First-principles data

HCl(ads) on Cl-precovered Mo(110) with an Cl areal density of 5.3 × 10^14 cm⁻², A = 1.12 nm² | rev-vdW-DF2 (remark: this method missed its lab check on clean surfaces; an adsorbed state may be short-lived) | adsorption energy (negative if bound) -0.28 eV | change in adsorption energy from the clean surface (positive if weaker) 0.08 eV
amorphous In-Ga-Zn-O (In:Ga:Zn = 3:1:2), O atom (neighbours In at 2.08 Å (which has 6 O), In at 2.10 Å (5 O), In at 2.10 Å (5 O)), melt-quench model no. 4, without defects | LAK ΔSCF on r2SCAN geometries (remark: not checked against measurements; a learned potential made the glass) | core-level O 1s binding-energy shift (relative to its element's mean in the defect-free film) -0.80 eV
anatase cell of 12 TiO2 units in which aluminum replaces 2 of the titanium atoms and 1 oxygen atom is missing, most stable of the configurations tested, unstressed C2/m structure | DD-PBE0 on r2SCAN+rVV10 geometries (remark: not checked against measurements) | theoretical band gap 4.32 eV
aqueous conversion of [RuO(OH)4] (distorted square pyramidal, singlet) to [RuO2(OH)2(H2O)] (trigonal bipyramidal, triplet), liquid water as the balancing species | PBE0-D3(BJ)/SMD//B3LYP-D4 with no outer waters (remark: not checked against measurements) | standard Gibbs energy change at 25 °C 22.5 kJ/mol
carbon (#227), stretched along [111], otherwise unconstrained | DFT (PBEsol) (remark: the same calculation in r2SCAN missed its lab check) | ideal tensile strength (first peak of the true stress) 88.6 GPa
tetragonal (P42/nmc) ZrO2 with La on 6.25% of the cation sites, Ge on 3.12% of the cation sites and compensating vacancies on 1.56% of the O sites, stress-free, one quasi-random Zr29La2GeO63 cell | DFT-LDA (remark: not checked against measurements) | shortest edge of the pseudocubic cell 5.071 Å | middle edge of the pseudocubic cell 5.076 Å | longest edge of the pseudocubic cell 5.126 Å
Cl dopant at the O site of amorphous In-Zn-O with cation ratio In:Zn = 2:1, replacing O that was bonded to In at 2.10, 2.18, 2.26 and 2.26 Å, Fermi energy at the conduction band edge, with respect to ½Cl2 and ½O2 | DFT (r2SCAN) (remark: a learned potential made the glass; not checked against measurements; one site in one model) | formation energy (charge +1) 0.52 eV
gas-phase reaction BMe2(NHiPr) → BMe2 + NHiPr | ωB97M(2)//PBE0-D3(BJ) (remark: not checked against measurements) | bond dissociation enthalpy at 298 K 555.5 kJ/mol